{"formula": "orthorhombic Ge4ScTa(110) surface", "sg": "F222", "case": "6.6 Å thick film", "xc": "r2SCAN meta-GGA", "remark": "doubtful: it includes the strain energy of another functional's geometry", "surface energy γ [J/m^2]": 1.34}
{"formula": "trigonal AlGa3Sb4", "sg": "P3m1", "xc": "PBE0", "remark": "doubtful: it includes the strain energy of another functional's geometry", "mixing energy relative to AlSb and GaSb in the P63mc structure [meV/atom]": 1.245}
{"formula": "rhombohedral HgSe2Zn", "sg": "R3m", "xc": "PBE0", "computed width of the largest electronic gap close to EF [eV]": 1.518, "computed ε(lowest unoccupied) − ε(highest occupied) [eV]": 1.518}
{"formula": "trigonal Mo2NbS8W", "sg": "P3m1", "case": "Sc_Mo center (site 2 of 2), site fraction 1/6", "xc": "PBE+D3(BJ)", "substitution energy E_sub [eV]": 0.09}
{"formula": "HfZrNbN3", "sg": "I4mm", "case": "neutral Nb-on-Hf antisite, 30-atom cell, from the pure elements", "xc": "PET-OMAD-S (machine-learned potential)", "E_form [eV]": 1.58}
{"formula": "GaAlO3", "sg": "R-3", "case": "Hg substituting for Ga, 1 in 8", "xc": "DFT (PBE)", "remark": "doubtful: a missing or small moment may come from starting with too little spin, or none", "net magnetic moment of the simulation cell (spin only) [μB]": 0.000, "maximum atom-resolved spin moment [μB]": 0.000}
{"formula": "orthorhombic AuCu(100) surface", "sg": "Pmmn", "case": "5.6 Å thick film", "xc": "MACE-MPA-0 (machine-learned potential)", "surface energy γ [J/m^2]": 1.07}
{"formula": "trigonal ClI2Na3(11-20) surface", "sg": "P-3m1", "case": "6.6 Å thick film", "xc": "BLYP", "E_vac − E_CBM [eV]": 1.92}
{"formula": "rhombohedral In2N5Sc2Y", "sg": "R-3m", "case": "Pb_In center, site fraction 1/6", "xc": "DFT (PBEsol)", "computed width of the largest electronic gap close to EF [eV]": 0.597, "computed ε(lowest unoccupied) − ε(highest occupied) [eV]": 0.000}
{"formula": "wurtzite MgO(11-20) surface", "sg": "P6_3mc", "case": "13.2 Å thick film", "measured": "MgO (Fm-3m): mean surface energy = 1 J/m² (298 K, in vacuum)", "xc": "DFT (PBEsol)", "surface energy γ [J/m^2]": 1.47}
{"formula": "monoclinic Ge2O6Ti", "sg": "C2/c", "xc": "revTPSS", "electron effective mass m* [mₑ]": 1.68}
{"formula": "monoclinic AlGaIn3N5", "sg": "Cm", "xc": "PET-OMAD-S (machine-learned potential)", "E_f [eV per atom]": -0.38}